gaseous Al(iPr)3, name: triisopropylaluminium by r²SCAN-D4//ωB97X-D3(BJ) (remark: not checked against measurements) → AEA 0.41 eV, VDE of the anion 1.04 eV
a single Co adatom on bare α-quartz SiO2(0001), closed by siloxane bridges by transition-state theory on HSE06//r²SCAN+rVV10 with r²SCAN+rVV10's prefactor (remark: the same calculation in r2SCAN+rVV10 missed its lab check on barriers; only a scale, as the barrier is under 3 kT) → k_hop,2 per path, second-easiest direction (T = 100 °C) 2.1e+11 s⁻¹, k_hop,2 per path, second-easiest direction (T = 250 °C) 4.7e+11 s⁻¹, k_hop,2 per path, second-easiest direction (T = 400 °C) 7.4e+11 s⁻¹
bare β-Si3N4(0001), P atom (in PH2; bonded to 2 H, and to Si of the surface) of reacted PH3 (split into PH2 (on Si) and H (on N)), coverage 0.67 per nm² by HSE06 ΔSCF on r²SCAN+rVV10 geometries (remark: its lab check passed, but had no case like this; the surface is metastable, as it has a lower form; other products may be lower) → phosphorus 2p3/2 ionisation energy referred to the adsorbate-free surface's vacuum level after calibration against a single measured line 134.95 eV
N on O's site in amorphous In-Ga-Zn oxide (In:Ga:Zn = 10:1:1), at an O site originally bonded to Ga at 1.84 Å, In at 2.04 Å, In at 2.14 Å by HSE06 (relaxed in HSE06) (remark: a learned potential made the glass; not checked against measurements, and a related check on crystals missed; one site in one model) → effective electron correlation energy (U) -0.19 eV
free-standing (110)-oriented film of polar orthorhombic HfO2 (Pmn21, 5 cation layers thick), orientation referred to a 3.4 Å × 5.1 Å × 3.8 Å cell, in-plane strain εxx = εyy = +1.5%, uncovered faces by r²SCAN+rVV10 (remark: not checked against measurements) → ⟨q_Bader⟩ of cations in cation layer 1 (surface layer = 1, average of both faces) 2.62 e, ⟨q_Bader⟩ of cations in cation layer 2 (surface layer = 1, average of both faces) 2.66 e, ⟨q_Bader⟩ of cations in cation layer 3 (surface layer = 1, average of both faces) 2.66 e
Al5Mo (R-3c) by r²SCAN+SOC (remark: not checked against measurements) → a-axis Drude plasma energy squared 15.0 eV², ħ²ω_p² (Drude, E ∥ c) 17.3 eV²
HfO2 in the monoclinic P21/c structure, cation sublattice 12.5% occupied by V and 3.12% vacant to compensate the dopant charge, zero pressure, one Hf27V4O64 SQS by LDA (remark: not checked against measurements) → relative energy with respect to the ferroelectric Pca2_1 phase -54.9 meV per formula unit
AlN (P63mc), primary N recoil, wurtzite phase, primary knock-on atom with 4 Al nearest neighbors, 192-atom simulation cell, T = 0 K, initial velocity along [-0.79 -0.21 1 -0.34], 40° from the vector to a nearest neighbor, aimed 1.2 Å wide of the Al atom 1.5 Å ahead, one 29.7 eV recoil event by RPBE on r²SCAN geometries (remark: not checked against measurements) → highest potential energy of any trajectory frame, referenced to the ideal crystal 22.45 eV
In-Ga-Zn oxide (amorphous, 4:1:1 metal atomic ratio), O atom (neighbours In at 2.05 Å (which has 5 O), In at 2.11 Å (6 O), Zn at 2.16 Å (5 O), In at 2.19 Å (6 O)), defect-free quenched configuration #3, spectral broadening 1 eV, measured ZnO peak used as the energy calibration standard by LAK with a full core hole on r²SCAN geometries (remark: not checked against measurements; a learned potential made the glass) → O K-edge absorption cross section at the 1st of 4 peaks 0.85 Mb, O K-edge XAS intensity at the top of peak 2 of 4 (as a cross section) 0.81 Mb, photoabsorption cross-section σ at the 3rd of 4 O K-edge peaks 0.69 Mb, O K-edge XAS peak cross-section (peak 4 of 4) 0.40 Mb
otherwise H-terminated 4H-SiC(000-1) with bilayer steps, reaction BH3(g) → BH2* + H* (dissociative adsorption; BH2 goes to the C atom and H to the Si atom) at an atom of a step's edge and a top atom bonded to it (bare Si and bare C), lateral cell area of 2.62 nm² by ωB97M-V//r²SCAN+rVV10 (remark: r2SCAN+rVV10 missed its lab check on barriers) → activation barrier relative to the adsorbed state 0.05 eV, apparent barrier referenced to separated reactants -1.98 eV, Ea,rev 1.44 eV
amorphous phase of InGaZnO4 (270 K/ps quench), O atom (bonded to 2 In and 1 Ga; 3.34 Å from the defect) at interstitial H (charge -1; as a hydroxyl; nearest metals Zn at 2.4 Å, Ga at 2.4 Å, Ga at 2.5 Å, In at 2.7 Å and Zn at 2.7 Å) by HSE06 on r²SCAN geometries (remark: such values missed their lab check; a learned potential made the glass; the structure isn't a minimum in HSE06; it may ionize in a larger cell; metals trap two of the electrons, and in HSE06 such forms are almost never as stable as charge +1) → ¹⁷O C_Q 5.95 MHz
reactant complex of the gas-phase protolysis WOCl4 + (CH3)2NNH2 → WO(CH3N(CH3)NH)Cl3 + HCl, in the singlet electronic state by ωB97M-V//ωB97X-D3(BJ) (remark: not checked against measurements) → H_rel (298 K, separated reactants as zero) -94.4 kJ/mol